Computed values

We ran PBEsol on Ni₃S₂ [R32] and found that its formation energy is -0.47 eV/atom. Experiment gives Ni3S2 (R32) a formation enthalpy of -47.5 kcal/mol (298 K, H2-H2S equilibrium).